compound; symmetry; case; theory; remark; result
ScAgTe2; P3m1, trigonal; -; AM05; -; theoretical band gap 0.46 eV
Ir6Ge2Si; P-62m, hexagonal; lattice fixed to that of Ni6Ge2Si; AM05; -; density of states within about 0.2 eV of the Fermi level 0.943 states/eV per atom
Fe6PtPdNi2; P4mm, tetragonal; -; HSE06; -; "density of states within about 0.2 eV of the Fermi level 0.401 states/eV per atom; spin polarisation near the Fermi level -47.95 %; largest spin moment on one atom 3.366 μB"
C16H11ClO; P1, triclinic; -; PBE0-1/3; -; theoretical smallest direct gap 4.329 eV
Mg4PtPdGe2; P-6m2, hexagonal; -; PBEsol; -; formation energy -0.53 eV per atom
CoPd2PtS6; R-3, rhombohedral; -; r2SCAN; -; volume 17.2 Å³ per atom
Y2SbTe; Fd-3m, cubic; -; r2SCAN; -; volume 29.7 Å³ per atom
Ta3WTi2C6; P-3m1, trigonal; ε_[11-20] = -0.5%, uniaxial; vdW-DF3-opt1; -; volume 10.6 Å³ per atom
Ag5Al2; I4/mmm, tetragonal; -; HSE06; -; theoretical band gap 0.00 eV
Zn3Cu3S5Se; P1, triclinic; -; SevenNet-l3i5 (machine-learned potential); -; formation energy -0.42 eV per atom
MgMnCl6; P312, trigonal; -; PBEsol+SOC; -; magnetic moment 0.37 μB per atom
fluorite-type PtSn2; Fm-3m; +1.5% biaxial strain in the (111) plane, other dimensions held; HISS+SOC; -; "density of states within about 0.2 eV of the Fermi level 0.281 states/eV per atom; mean Fermi velocity 9.594 10⁵ m/s; energy relative to the unstrained cell 7.994 meV/atom; mean in-plane stress, positive in tension 3.663 GPa"
PtAg3; Pm-3m; -; PET-OMAD-S (machine-learned potential); -; bulk modulus 145 GPa
Mg2PbZn2Te5; I-4m2, tetragonal; -; PBEsol; -; volume 33.3 Å³ per atom
B2Al3N4P; I-4m2; -; LDA; -; formation energy -1.34 eV per atom
Y2CoNi4Si3; P-4m2, tetragonal; ε_[100] = +2%, uniaxial; r2SCAN; -; magnetic moment 0.24 μB per atom
Sc2TiIn; P4/mmm; on the lattice of Sc2ZrIn; LAK; -; "density of states within about 0.2 eV of the Fermi level 1.164 states/eV per atom; mean Fermi velocity 2.847 10⁵ m/s"
Mg2CdY3Cu3; Amm2; -1.5% biaxial strain in the (001) plane; LDA; -; theoretical band gap 0.00 eV
Ta2W5; C2/m, monoclinic; -; PBEsol; -; density of states within about 0.2 eV of the Fermi level 0.402 states/eV per atom
Zr3W3Ir2; Pmm2, orthorhombic; -; PET-MAD-S 1.6 (machine-learned potential); without LO-TO splitting; highest zone-center phonon 296 cm⁻¹
SnGeSe2; C2/m, monoclinic; -; r2SCAN; -; volume 24.6 Å³ per atom
Fe2Te3O12; P2_1/c, monoclinic; -; r2SCAN; not the ground state; lowest optical phonon at the zone centre (negative if imaginary) 35.94 cm⁻¹
Sc4ZnCdGa2; P4/mmm, tetragonal; -; SevenNet-0 (machine-learned potential); -; bulk modulus 72 GPa
AgCuHgGeS4; I-4; -3% uniaxial strain along [100]; HSE06; -; "theoretical smallest direct gap 1.149 eV; energy relative to the unstrained cell 2.547 meV/atom; uniaxial stress, positive in tension -1.188 GPa"